Crystal & Symmetry & System & Theory & Remark & Result \\
\hline
dissociative (e,2e) ionization of gas-phase GeH(NH$_2$) to NH$_2$⁺ and neutral GeH & - & - & CCSD(T)//ωB97X-D3(BJ) & not checked against measurements & thermochemical threshold at 0 K 14.89 eV \\
tetragonal ZrAl$_3$ & I4/mmm, No. 139 & vacancy-mediated Al self-diffusion jump, Al(4c) → Al(4e) jump, d = 2.95 Å, fractional displacement (0, -0.5, -0.13), D0_23 structure & DFT-r2SCAN & not checked against measurements & migration barrier 1.22 eV; energy barrier for the reverse jump 1.08 eV \\
Na adatom on free-standing monolayer black phosphorus & - & - & DFT-HSE06 & such sites, shapes and spins missed their lab check & vertical height of Na above the outermost atomic layer of the monolayer, charge state 0 2.08 Å; q$_{Bader}$(Na), charge state 0 0.86 e; total magnetic moment (spin only) in charge state -1 0.0 μ_B; separation between the Na atom and its closest neighbour, P, for q = -1 2.82 Å; vertical height of Na above the outermost atomic layer of the monolayer, charge state -1 2.07 Å; q$_{Bader}$(Na), charge state -1 0.84 e \\
polar Pca2₁ phase of HfO$_2$ with 12.5 cat.% Gd and compensating vacancies on 3.12% of O sites & - & zero stress, single Hf$_{28}$Gd$_4$O$_{62}$ SQS, homogeneous polarization switching via the tetragonal phase & DFT-r2SCAN & the same calculation in r2SCAN+rVV10 missed its lab check; real films switch at far lower fields & intrinsic coercive field for forward switching, from the steepest slope of the energy path 10.5 MV/cm; intrinsic E$_c$ from the steepest slope of the path (backward) 2.7 MV/cm \\
CFO adsorbed on Cu(111) & - & - & rev-vdW-DF2 & - & d(O_ads–Cu_surf), shortest 2.16 Å; d(C_ads–Cu_surf), shortest 1.93 Å; d_O–C of the adsorbed species 1.23 Å; d_C–F of the adsorbed species 1.36 Å \\
wurtzite AlN:Mg,Hf (12.5 cation% Mg, 12.5 cation% Hf, substituted only in every second basal plane) & - & no external stress, supercell composition Al$_{36}$Mg$_6$Hf$_6$N$_{48}$ & r2SCAN+rVV10 & - & mass density 4.429 g cm⁻³; effective frequency of polar phonons polarized perpendicular to c 620 cm-1; effective polar phonon frequency for E ∥ c 560 cm-1 \\
m-Hf$_{0.5}$Zr$_{0.5}$O$_2$ ($\bar{1}$11) slab in vacuum (P21/c, 8 cation layers) & - & alternate-plane Hf/Zr ordering, with in-plane lattice relaxation, areas of the bulk-truncated slab, bare surfaces & r2SCAN+rVV10 & not checked against measurements; the k-mesh can miss a band edge & ionisation energy on the higher-vacuum-level side 6.88 eV; lower of the two faces' vacuum levels minus the valence band edge energy 6.83 eV; higher-vacuum-level-side electron affinity 2.99 eV; electron affinity of the surface with the lower vacuum level 2.94 eV; calculated band gap (counting any surface states) 3.89 eV \\
Ge–Si bond-breaking step for Ge(OSiH$_3$)(SiH$_3$)$_2$-SiH$_3$ + HF$_2$⁻ in aqueous solution (cluster model of the SiGe underlying the native oxide) & - & associative attack at 1 molar etchant, with 3 more water molecules included explicitly & ωB97M-V/C-PCM//B3LYP-D4 & this method missed its lab check & relative Gibbs energy of the pre-reactive complex (25 °C, separated reactants as zero) 38.6 kJ/mol; Gibbs activation energy ΔG‡ of TS1 measured from the separate reactants (2 H transfers with formation of the Ge-F bond, 25 °C) 43.0 kJ/mol; free energy of the adduct intermediate relative to the isolated reactants at 25 °C 39.3 kJ/mol; Gibbs energy of the second transition state relative to the separated reactants (Ge-F forms, Ge-Si breaks and 2 H transfers, 25 °C) 149.6 kJ/mol; ΔG of the product complex vs. separated reactants (25 °C) -4.0 kJ/mol \\
an isolated pair of neutral Na and Hg atoms & - & lowest electronic state found, head-on collision, by centre-of-mass energy & scalar-relativistic r2SCAN & not checked against measurements & internuclear separation at closest approach for E = 1000 eV 0.548 Å; internuclear separation at closest approach for E = 3000 eV 0.3764 Å \\
orthorhombic Si$_2$N$_2$O & Cmc2$_1$, No. 36 & Sn$_\text{Si}$, charge -1, spin 1/2, about C1 symmetry, nucleus: N with 2 Si at 1.68 to 1.69 Å and 1 Sn at 2.05 Å, 2.05 Å from the atom with the most spin & r2SCAN on HSE06 geometries & this charge is never the stable one; in a test radical the isotropic part was over 25% off the all-electron value & ¹⁴N isotropic hyperfine coupling constant 21.3 MHz; axial part b of the ¹⁴N hyperfine interaction (A∥ = a$_{iso}$ + 2b) 2.45 MHz \\
clean Si0.5Ge0.5(001)-2×1 & - & band of the symmetric Si-Cl stretch of Cl bonded to Si (mixed with the Si-Si stretch of SiH bonded to two Cl and Si; one mode per cell) at the reacting site after the step SiH2Cl2(g) → SiHCl2* + H* (at the two atoms of one dimer (bare Si and bare Si)), 2.5 nm² cell & rev-vdW-DF2 & the product may have lower forms & average interatomic distance in the bonds that stretch 2.077 Å \\
SiH$_2$Cl$_2$ + SiH$_4$ → SiH$_3$SiHCl$_2$ + H$_2$ silylation transition state in the gas phase & - & singlet-state reaction & ωB97X-D3(BJ) & - & magnitude of the imaginary wavenumber 1370 cm-1; d(Si–H) of the additional bond between the reactants 1.58 Å; bond order (Mayer) of the additional Si···H bonding interaction between the reactants 0.41; Σq_Hirshfeld (atoms of reactant 1) -0.12 e \\
rhombohedral (R3m) InGaZnO$_4$ in which 1.56% of the O is replaced by F ([F] = 7.7×10²⁰ cm⁻³) & - & crystal with Ga and Zn in separate layers, periodic array of neutral dopants, site beside 1 Ga and 3 Zn, at the undoped r2SCAN lattice, site symmetry 3m, no spin-orbit coupling & DFT-r2SCAN & not checked against measurements; another form is close in energy, and other methods may prefer it & E$_V$(doped) − E$_V$(undoped) with the host cores aligned -0.053 eV; remaining spectral weight at the top of the valence band 90 %; F contribution to the valence band maximum 0.2 %; energy shift of the bottom of the conduction band on doping, with the cores of the host atoms lined up -0.048 eV; spectral weight retained by the conduction band edge 99 %; F character of the CBM 0.2 % \\
N_O at the head-to-tail 90° (011) DW in o-HfO$_2$ (Pca21) & - & a twin that exchanges b and c, by the operation (a,c,b), charge -1, defect at (0.25, 0.75, 0.25) of the non-polar parent's cell, O site 3-fold in one domain and 4-fold in the other, one defect per 74 Å² of wall, wall moving with oxygen staying in its cation tetrahedron & r2SCAN on r2SCAN+rVV10 geometries & not checked against measurements; the periodic cell distorts the wall's potential step; the wall slides freely from some places; uncorrected for its images' field, which can attract the wall & overall DW propagation barrier across the defect site (easier direction) 0.125 eV; E$_a$ for domain-wall motion past the defect (overall, hard direction) 0.542 eV \\
dissociation of SiI$_2$N(C(CH$_3$)(NCH(CH$_3$)$_2$))(CH(CH$_3$)$_2$)* into SiIN(C(CH$_3$)(NCH(CH$_3$)$_2$))(CH(CH$_3$)$_2$)* and I* on Ni-terminated δ-Ni$_2$Si(100) (b < a < c setting) & - & - & rev-vdW-DF2 & not checked against measurements & surface reaction energy ΔE, each adsorbate in its own cell -1.25 eV \\
wurtzite GaN & P6$_3$mc, No. 186 & K$_\text{Ga}$ & DD-RSH-CAM & - & emission bandwidth at 300 K for electron capture by a center of charge -1 0.54 eV \\
substitutional Cu on the Ni site of the Σ9(221)[1$\bar{1}$0] symmetric tilt grain boundary in CsCl-type NiAl & - & solute coverage 1.35 atoms/nm² & PBEsol + Landauer transport & the same calculation in r2SCAN missed its lab check on pure metals' clean boundaries; a lower structure may exist; may not be converged & solute-induced increase in specific grain boundary resistance -0.040 fΩ m²; resistance-area product 1.03 fΩ m²; 1 − T̄ (T̄ = mean electron transmission probability) 52.2 %; ballistic Landauer conductance per unit area 0.5089 ×10¹⁵ S/m² \\
gaseous Mo(NtBu)H2 & - & name: (tert-butylimido)dihydridomolybdenum & r2SCAN-D4//ωB97X-D3(BJ) & not checked against measurements & vertical IE 8.15 eV; IP_ad 6.66 eV; VEA 0.67 eV; adiabatic electron affinity 1.10 eV; vertical detachment energy (VDE) of the anion 1.72 eV \\
benzene adsorbed on fluorinated α-Al2O3(0001), with 15.3 bridging F per nm² & - & coverage 0.73 per nm², intact & RPBE-D3//r2SCAN+rVV10 & not checked against measurements & adsorption energy E$_{ads}$ (negative = exothermic) -0.35 eV \\
an isolated pair of neutral N and Tc atoms & - & lowest electronic state found, spin-unrestricted & scalar-relativistic MP2 & unlike r2SCAN's & N$_α$ − N$_β$ at R = 1 Å 0.00; N$_α$ − N$_β$ at R = 1.1 Å 0.00; N$_α$ − N$_β$ at R = 1.2 Å 0.00; N$_α$ − N$_β$ at R = 1.4 Å 0.00 \\
Ge(100)-(2×1), with one Cl on each dimer atom & - & etch step (*Ge)2(*GeCl)GeCl + HF(g) → (*Ge)2GeClF + *GeHCl (HF breaking the Ge-Ge dimer bond), 1.28 nm² cell & HSE06-D3(BJ)//r2SCAN+rVV10 & r2SCAN+rVV10 missed its lab check on barriers & activation barrier relative to the adsorbed reactants 1.56 eV; E(TS) − E(separated reactants) 1.40 eV; E$_a$,rev 0.89 eV; overall reaction barrier, taken as the greatest climb from any state to one after it 1.56 eV \\
formation of MoCl$_4$O(g) from 1/2 Mo$_2$O$_2$Cl$_8$(s) & - & molecular crystal, space group P$\bar{1}$, Z = 1 in the primitive cell & PBE0-D4//rev-vdW-DF2 & the same calculation in rev-vdW-DF2 missed its lab check on differences between like compounds & static-lattice sublimation energy 71.1 kJ/mol; enthalpy of sublimation at 298 K 66.2 kJ/mol \\
As dangling bond backed by one As atom, one Ga atom and one In atom near the Al$_2$O$_3$ interface with the As-terminated (001) face of In$_{0.5}$Ga$_{0.5}$As & - & 1.4 Å into the In0.5Ga0.5As from interface 2, the lower As-terminated (001) face of In0.5Ga0.5As against Al2O3, total charge 0, reaction: As• + H2 → As-H + H & DFT-HSE06 & one path at one site in one model; the dangling bond's spin starts on another atom; the released atom ends up bonded, not free; the end is hardly a minimum; not checked against measurements & final-state energy relative to the isolated neutral dangling bond and gas-phase H$_2$ 0.46 eV \\
C in place of one Ti atom 5.1 Å below the Si/Ti-terminated Ti5Si3(0001) surface & - & C relaxes off the site & rev-vdW-DF2 & - & height of C relative to the top atomic plane of the clean surface -3.78 Å; off-centre displacement of the carbon atom 2.32 Å; C–Ti nearest-neighbour distance 2.10 Å; net charge on carbon (Bader partitioning) -1.64 e; greatest distance moved by a host atom 0.16 Å \\
Al-doped W(110) (one substitutional dopant, site 4.4 Å below the surface) & - & - & rev-vdW-DF2 & this method missed its lab check on pure metals & substitutional formation energy E$_{form}$ (Al supplied by solid aluminum, W removed to solid tungsten) 0.08 eV \\
TiN(100) (clean surface) & - & reaction Mo(MeCp)(CO)2(NO) → O* + C8H7MoNO2* (Mo(MeCp)(CO)2(NO) = dicarbonyl(methylcyclopentadienyl)(nitrosyl)molybdenum) at a full inhibitor layer of acetylacetone (enol) (bound by Hacac → C5H7O2* + ½ H2; 3.4 per nm²), cell footprint 1.78 nm² & optB88-vdW//r2SCAN+rVV10 & not checked against measurements; a product has no bond to the surface, and might desorb; its electronic state is in doubt & ΔE, separated reactants → adsorbed products -1.19 eV \\
zinc-blende GaAs & - & B$_\text{Ga}$, electrically neutral & DFT-PBEsol & - & boron–arsenic distance for the 4 closest arsenic neighbors 2.17 Å; B–As stretching force constant for the 4 nearest As neighbors 4.5 eV/Å² \\
the gas-phase dissociative electron attachment e⁻ + Ir(PF3)2 → Ir(PF3) + PF3⁻ & - & - & B2GP-PLYP-D3(BJ)//ωB97X-D3(BJ) & not checked against measurements & thermochemical threshold at 0 K 1.98 eV \\
H/Si(100)-(2×1) at 1 ML coverage (one H on each dimerized Si) & - & band of the symmetric C-H stretch of CH2 bonded to two C (mixed with the symmetric C-H stretch of CH2 bonded to C and Si; one mode per cell) at the reacting site after the step Si-H* + Si(nPr)(OMe)3 → Si-Si(nPr)(OMe)2* + MeOH, cell covering 1.2 square nanometres & r2SCAN+rVV10 & the product may have lower forms & average interatomic distance in the bonds that stretch 1.098 Å; longitudinal Cartesian force constant between the bonded atoms 28.0 eV/Å²; portion of the band attributable to the stated motion 68 % \\
phosphosilicate glass with one P to eight Si (modelled as Si32P4O74) & - & one NO molecule, at one cell's bottleneck, in a ring of 9 Si, 1 P and 10 O atoms, centred 2.25 Å from the nearest atom of the undisturbed glass, closest contact N to O 2.37 Å, at the transition state & r2SCAN+rVV10 & the glass is a bond-switching model; the search can miss sites where the gas takes an electron or reacts & QTAIM charge of the molecule -0.07 e; guest-to-free-molecule spin moment ratio 0.97; intramolecular bond distance 1.173 Å; maximum displacement d$_{max}$ of any glass atom 0.49 Å; host strain energy 0.34 eV \\
non-crystalline In–Ga–Zn oxide with [In]:[Ga]:[Zn] = 3:1:1 & - & O atom (bonded to 2 In, 1 Ga and 1 Zn; 3.94 Å from the defect) at interstitial H (charge -1; as a hydroxyl; nearest metals In at 2.7 Å, In at 2.7 Å, In at 3.0 Å, In at 3.3 Å and In at 3.5 Å) & DFT-r2SCAN & not checked against measurements; a learned potential made the glass; it may ionize in a larger cell; metals trap two of the electrons, and in HSE06 such forms are almost never as stable as charge +1; without the cell's charged background, about 0.2 eV higher per unit of positive charge; with the core hole its sign may differ & initial-state O 1s core-level binding energy shift relative to the O average in the defect-free film 0.24 eV; initial-state ΔBE(O 1s) vs. the same atom without the defect -0.19 eV \\
the reaction SiH2Cl* → SiHCl* + H* on Mo(110) & - & - & RPBE//rev-vdW-DF2 & - & E$_a$ from the adsorbed reactant 0.13 eV \\